Simulation summary

At the r2SCAN meta-GGA level, N on O's site next to Ti on Hf's site in HfZrO4 (space group Pc) (an ordered alloy, in its lowest form at each charge) (remark: not checked against measurements) shows a relaxation volume ΔV_rel of the +3 charge state, Fermi energy at the valence band edge of 1.6 Å3, a relaxation volume of the defect with charge +3, electron chemical potential at the CBM of 7.8 Å3, a linear strain dependence of the formation energy under in-plane biaxial tension on (001), defect charge +3, Fermi level pinned at the valence band edge of -23 meV/% and a rate of change of formation energy with axial tensile strain, stress applied along [100] only, charge +3, electron chemical potential at the valence band maximum of -22 meV/%. At the HSE06 ΔSCF on r2SCAN geometries level, an O atom (neighbours Zn at 1.90 Å (which has 4 O), Zn at 1.92 Å (4 O), Zn at 1.93 Å (4 O), In at 2.58 Å (6 O); 2.68 Å from the defect) at interstitial H (charge -1; as H on metal; nearest metals Zn at 1.7 Å, In at 2.0 Å, Zn at 2.8 Å, In at 3.3 Å and Zn at 3.4 Å) in amorphous indium gallium zinc oxide with an atomic ratio of In:Ga:Zn = 1:1:4 (remark: not checked against measurements; a learned potential made the glass; usually not the lowest form at this charge; without the cell's charged background, about 0.2 eV higher per unit of positive charge) shows a ΔBE(O 1s) relative to the O mean in the defect-free film of -0.40 eV. At the PBEsol on HSE06 geometries level, the Mg(Ga)-V(P) complex in zinc blende GaP (space group F-43m, #216) (charge -1, spin 1/2, about Cs symmetry, nucleus: Ga with 3 P at 2.38 to 2.46 Å, 3.62 Å from the atom with the most spin, mean of 2 alike) (remark: the isotropic part lacks core polarization) shows an isotropic hyperfine parameter a(⁶⁹Ga) of 325 MHz and an axial hyperfine coupling constant b of ⁶⁹Ga (with A∥ = a + 2b) of 8.89 MHz. According to r2SCAN with semicore states, an O atom (bonded to 2 Ga and 1 Zn at 1.83 to 1.93 Å) in amorphous oxide of Ga and Zn in the atomic ratio 5:1 (non-defective cell, melt-quench realization 7) (remark: such values missed their lab check; a learned potential made the glass) has a C_Q(¹⁷O) of 5.75 MHz. According to r2SCAN+rVV10, EtOH adsorbed on bare rutile GeO2(110) (coverage 0.93 per nm², intact) has a slab deformation energy of 0.51 eV, an adsorbate deformation energy of 0.19 eV, an E_int between the deformed adsorbate and surface of -2.56 eV and a nonlocal dispersion contribution to the adsorption energy of -0.35 eV. At the HISS level, Ag(i) in alpha-Al2O3 (space group R-3c, #167) (total magnetic moment 1 μB for q = +2 and 0 μB for q = +1) (remark: the same atoms are lower as another defect; such barriers missed their lab check, and real ones can be far lower) shows a Marcus barrier for hole capture in charge state +1 of 0.18 eV. At the rev-vdW-DF2//r2SCAN+rVV10 level, the reaction AlMe3 → AlMe2* + Me* (dissociative adsorption) on bare monoclinic WO3(001) (1.08 nm² surface cell) (remark: r2SCAN+rVV10 missed its lab check on barriers) shows a TS energy vs. separated reactants of -0.35 eV and an activation energy of the reverse reaction starting from an intermediate of 0.43 eV. At the RPBE on rescaled rev-vdW-DF2 geometries level, C penetration into NiSi(010) (Ni/Si termination) (cell axes with b < a < c, 1.7 C/nm², from the most stable site within the top 2.15 Å to the most stable site 2.15–4.3 Å below the surface) (remark: not checked against measurements; a host atom moved far off its site; the saddle leads to a state with a displaced host atom) shows an overall barrier height excluding zero-point energy of 1.59 eV. At the DFT (PBEsol) level, the band of the O-H stretch of hydrogen-bonded OH bonded to Si (the higher in wavenumber of 2 such; one mode per cell) at the reacting site before the step O-H* + SiMe3(OMe) → O-SiMe2(OMe)* + CH4 on amorphous SiO2 surface carrying 4.1 × 10¹⁴ OH/cm² (cell area 1.5 nm²) (remark: one small patch, and a learned potential made the glass) shows a ⟨d⟩ of the stretching bonds of 0.994 Å. At the r2SCAN meta-GGA level, interstitial-type O defect near the boundary of non-crystalline ZrO2 on non-crystalline Al2O3 (5.3 Å inward from interface 1 in amorphous ZrO2, bonded to 1 O + 2 Zr at q = +2 and to 3 Zr at q = -2) (remark: one site in one model; shallow levels aren't counted; the defect moves or rebonds away from this site; its depth differs with its charge) shows a stable charge state at the VBM of amorphous ZrO2 of 2 e and a thermodynamically stable charge state for EF at the a-ZrO2 CBM of -2 e. At the r2SCAN-D4/SMD//B3LYP-D4 level, the aqueous oxidation of the Si-P bond of SiH2(OH)-PH2 (a cluster model of phosphorus-doped silicon) by H2SO5 (3 more explicit waters, c(etchant) = 1 mol/L, etchant preassembled, oxidation in multiple steps) (remark: this method missed its lab check) shows a G(product complex) − G(separated reactants) at 25 °C of -412.7 kJ mol⁻¹. At the rev-vdW-DF2//r2SCAN+rVV10 level, the etch step (*Ge)(*GeH)(*Si)SiH → the surface without it + SiH2(g) (SiH2 leaving, with its neighbour's H) on hydrogen-passivated Si0.5Ge0.5(100)-2×1 surface with a single H bonded to every dimer atom (at the Si that starts bonded to H at 1.49, Si at 2.36, Ge at 2.40 and Ge at 2.45 Å, whose 2.40 Å bond breaks, whose 2.36 Å bond breaks, whose 2.45 Å bond breaks, 1.22 nm² cell) (remark: r2SCAN+rVV10 missed its lab check on barriers; for the first to leave a perfect terrace; one random arrangement of the alloy; the products lie above the transition state; the saddle covers only part of the step) shows an activation energy of 1.15 eV. According to r2SCAN+rVV10 on r2SCAN geometries, an additional Ti atom in carbon-doped oxide (SiCOH) with one methyl per Si atom (in charge state 0, mean value across supercells) (remark: not checked against measurements; the glass is a bond-switching model; a saddle is unconfirmed; an electronic state is unsure; a lower path may be missing; charge or spin leaves the guest in some cells) has an energy barrier to migrate 10 Å from the most stable site of 4.08 eV. According to r2SCAN+rVV10, the reaction Si-OH + H2S → Si-SH + H2O of one molecule with one Si-OH bond in amorphous SiO2 (OH/Si = 1/6, modeled as Si36O75H6) (at a representative 1.62 Å Si–O bond, with the attacked Si coordinated by 4 O, and the leaving O by 1 H and 1 Si at 114° to that bond) (remark: this method missed its lab check on reaction energies; the glass is a bond-switching model) has a ΔG_rxn (25 °C, gas-phase byproduct, each gas at 1 bar) of 0.75 eV, a ΔG_rxn (400 °C, gas-phase byproduct, each gas at 1 bar) of 0.73 eV and a ΔG_rxn (900 °C, gas-phase byproduct, each gas at 1 bar) of 0.71 eV. At the r2SCAN+rVV10 on r2SCAN geometries level, an Mg atom inserted into amorphous HfO2 (midgap Fermi level) (remark: not checked against measurements; a learned potential made the glass) shows a q of the most stable charge state of 2 e. At the LAK on r2SCAN geometries level, a Ga atom (bonded to 4 O; 2.39 Å from the defect) at interstitial H (charge +1; as a hydroxyl; nearest metals Ga at 2.4 Å, Ga at 2.6 Å, Ga at 2.9 Å, Ga at 2.9 Å and In at 3.1 Å) in amorphous oxide of In and Ga in the atomic ratio 1:5 (remark: such values missed their lab check; a learned potential made the glass; includes a lasting rearrangement of the glass) shows a ⁷¹Ga quadrupolar coupling constant C_Q of -15.9 MHz. According to rev-vdW-DF2 with HSE06 band edges, Pb(Ge) in ordered GeSe0.25S0.75 (space group P-1, #2) (ordered alloy, Wyckoff position 2i, CN = 3 (S), d_avg = 2.44 Å, Δμ = 0 relative to the pure elements) (remark: not checked against measurements) has a formation energy (EF = Eg/2) of -0.31 eV and a defect charge state q (EF at midgap) of 0.00 e. At the r2SCAN meta-GGA level, Fe diffusion by exchange with a vacancy in AlRh (space group Pm-3m, #221) (substitutional on the Rh site, paired with V_Rh) shows a Bader charge on Fe in the most stable configuration of -1.40 e, a magnetic moment of Fe in the lowest-energy state of 0.87 Bohr magnetons, a relaxation volume Ω_rel of the lowest-energy state of -7.1 Å3, a minimum Fe-Al distance in the ground state of 2.52 Å and a minimum Fe-Rh distance in the ground state of 2.98 Å. According to r2SCAN-D4//ωB97X-D3(BJ), the encounter complex for gas-phase conversion of Rh(CH2CHCH2)(CO)2 and In(CH3)3 into Rh(CH3)(CO)2 and In(CH2CHCH2)(CH3)2 by ligand exchange (2S+1 = 1) (remark: not checked against measurements) has a H − H(separated reactants) at 298 K of -51.4 kJ mol⁻¹. At the r2SCAN+rVV10 on r2SCAN geometries level, the recoil ejection of Cl from the surface of Cl/Ru(0001) at a coverage of 15.9 atoms/nm² (chlorine at the very top of the slab, attached through 1 Cl–Ru bond, recoiling perpendicularly outward, 0 K, 0.76 nm² cell) (remark: the same calculation in r2SCAN missed its lab check on differences between elements' cohesive energies) shows a ΔE for removal of neutral Cl to infinity (all atoms frozen) of 2.85 eV. At the DD-PBE0 level, Cl_O in amorphous In-Ga-Zn-O (In:Ga:Zn = 5:1:6) (average over sites) (remark: a learned potential made the glass; not checked against measurements; a lower hop is often missed; one hop doesn't show how mobile it is; the sites that gave a value needn't be typical) shows a minimum Cl jump barrier, charge state +1 of 1.53 eV. According to binary-encounter-Bethe (BEB) theory on G0W0 levels//ωB97X-D3(BJ), gaseous B(SH)2 (name: bis(sulfanyl)boron) (remark: not checked against measurements) has a 70 eV total electron ionisation (EI) cross-section of 10.4 Å², a 100 eV total electron ionisation (EI) cross-section of 9.72 Å², a 200 eV total electron ionisation (EI) cross-section of 7.23 Å², a 500 eV total electron ionisation (EI) cross-section of 4.03 Å² and a 1000 eV total electron ionisation (EI) cross-section of 2.39 Å². At the binary-encounter-Bethe (BEB) theory on Hartree-Fock orbitals with an ωB97M-V threshold level, gaseous GeMe2Cl (name: chlorodimethylgermanium) (remark: this method missed its lab check) shows a peak total electron-impact ionisation cross-section of 12.5 Å². According to r2SCAN with a full core hole, an O atom (neighbours Ga at 1.85 Å (which has 4 O), Ga at 1.88 Å (4 O), Zn at 1.96 Å (5 O), In at 2.52 Å (6 O)) in amorphous indium gallium zinc oxide with an atomic ratio of In:Ga:Zn = 3:2:1 (quenched sample no. 3, free of defects, convolved with a 1 eV broadening function, energies calibrated on the observed peak of ZnO) (remark: such values missed their lab check; a learned potential made the glass) has an oxygen K-edge photoabsorption onset (defined by σ reaching 0.25 Mb) of 532.62 eV, an E_centroid (O K-edge XAS, 528–548 eV) of 538.88 eV, an O K-edge XAS peak position (1st of 3 peaks) of 535.9 eV, an energy of the 2nd of 3 maxima in the oxygen K-edge X-ray absorption spectrum of 538.6 eV and a photon energy at the 3rd of 3 O K-edge absorption maxima of 540.2 eV. According to r2SCAN+rVV10, interstitial Al in MgZnSe2 (space group P-4m2) (an ordered alloy) (remark: the spin is unsure; a lower state may be missing) has an unpaired electron number in the q = +3 state of 0.0, an unpaired electron number in the q = +1 state of 0.0, an unpaired electron number in the q = 0 state of 1, an unpaired electron number in the q = -1 state of 0.0 and an on-site magnetic moment of Al in the 0 charge state, integrated over the PAW sphere of 0.11 Bohr magnetons. At the r2SCAN molecular dynamics level, one impact of a neutral 25 eV H atom on initially clean buckled-dimer Si(100)-p(2×2) with 13.5 F atoms added per nm² (perpendicular impact on a slab at 0 K, lateral offsets of 0.72 Å from F lying 1.0 Å above the uppermost host atom and 1.81 Å from Si lying 0.2 Å below it, depth positive below that atom) (remark: one trajectory, not a mean) shows an E_kin,slab(t = 0.1 fs) of 0.00 eV, an E_kin,slab(t = 1 fs) of 0.00 eV, an E_kin,slab(t = 2 fs) of 0.00 eV, an E_kin,slab(t = 2.9 fs) of 0.00 eV, an E_kin,slab(t = 3.8 fs) of 0.01 eV and an E_kin,slab(t = 4.8 fs) of 0.06 eV. According to DFT (PBEsol), the Mn solute atom at the (111) surface of Rh (space group Fm-3m, #225) (Mn dopant occupying a surface Rh lattice site in the middle of the terrace, one dopant per 8.0 Å step length, non-reconstructed (332) vicinal slab, 12.3 Å terraces, close-packed B-step with a triangular microfacet) has a local magnetic moment on Mn of 3.5 Bohr magnetons. According to binary-encounter-Bethe (BEB) theory on G0W0 levels//ωB97X-D3(BJ), gaseous Mn(NH2)(CO)3 (name: amidotricarbonylmanganese) (remark: not checked against measurements) has a 70 eV total electron ionisation (EI) cross-section of 15.6 Å², a 100 eV total electron ionisation (EI) cross-section of 16.0 Å², a 200 eV total electron ionisation (EI) cross-section of 13.8 Å², a 500 eV total electron ionisation (EI) cross-section of 8.74 Å² and a 1000 eV total electron ionisation (EI) cross-section of 5.47 Å². At the rev-vdW-DF2 level, Cl penetration into RuAl(110) (Al/Ru termination) (Cl at 1.3 atoms/nm², initial state the most stable surface site, final state the most stable site 2.15–4.3 Å beneath the surface) (remark: not checked against measurements; the saddle leads to a state with a displaced host atom) shows an overall barrier height excluding zero-point energy of 6.39 eV, a ZPE-corrected barrier minus uncorrected barrier of 0.01 eV and a prefactor of the rate constant at 300 °C of 1.2e+12 s⁻¹. According to HISS, Zn on Ti's site in anatase TiO2 (space group I41/amd) (net spin 1 μB at charge -1 and 0 μB at charge -2) (remark: one charge is never the lowest (negative U); the host also self-traps holes; such barriers missed their lab check, and real ones can be far lower) has a hole capture barrier Eb (classical, CCD, initial charge state q = -2) of 0.00 eV and a Marcus barrier for hole capture in charge state -2 of 0.00 eV. At the r2SCAN meta-GGA level, an O atom (bonded to 1 In and 2 Ga; 3.03 Å from the defect) at an O vacancy with one H 2.5 Å away (charge -1; as H on metal; the missing O was bonded to 2 In, 1 Ga and 1 Zn; the metals nearest to the vacant site are In at 1.8 Å, In at 1.9 Å, Ga at 2.3 Å, Zn at 2.5 Å and Zn at 3.7 Å) in amorphous indium gallium zinc oxide with an atomic ratio of In:Ga:Zn = 1:3:2 (remark: such values missed their lab check; a learned potential made the glass; metals trap two of the electrons, and in HSE06 such forms are almost never as stable as charge +1) shows a C_Q(¹⁷O) of 5.66 MHz and a quadrupolar asymmetry of 0.35. According to r2SCAN ΔSCF on r2SCAN+rVV10 geometries, a Co atom (bonded to 7 C, and to Zr of the surface) of intact adsorbed CoCp(CO)2 on clean m-ZrO2(-111) (surface concentration Γ = 0.75 nm⁻²) (remark: not checked against measurements; less sure, as electrons probably drifted into a level that the hole pulls down; less sure for a transition metal in a compound) has a ΔBE Co 2p3/2 (ref. Co bonded to 7 C in gaseous CpCo(CO)2) of -1.34 eV and a final-state (screening) part of the Co 2p3/2 shift (relative to Co bonded to 7 C in gaseous CoCp(CO)2) of -1.48 eV.